Calculated properties

formula & space group & theory & energy of formation [eV per atom] \\
\hline
BiCrO3 & Pnma & r²SCAN+U & -1.85 \\